Simulation summary

Within DFT (LDA), In2GaAlSb4 [I-4] is found to have a bulk modulus of 51 GPa.